Simulation summary

PBEsol gives La2ScLuO6 [Pm] (on the lattice of La2YLuO6) a CBM effective mass of 1.59 m_0. PBEsol predicts that Cr3Ni [Pm-3n] ((001) plane strained biaxially by -0.5%) has a density of states within about 0.2 eV of the Fermi energy of 1.429 states/eV per atom, an energy difference ΔE with respect to the unstrained lattice of 1.021 meV atom⁻¹ and a half-trace of the in-plane stress tensor (compression negative) of -2.897 GPa.